First-principles data

r2SCAN with HSE06 band edges run on gallium(III) nitride, sulfur-for-nitrogen substitution, in the growth regime where the defect forms most readily (remark: further charges may be stable) finished: formation energy for E_F in the middle of the band gap = 0.85 eV
r2SCAN with HSE06 band edges run on Mg₃WO₆ (space group R-3, no. 148), samarium-for-magnesium substitution, in the growth regime where the defect forms most readily (remark: further charges may be stable) finished: formation energy for E_F in the middle of the band gap = -0.16 eV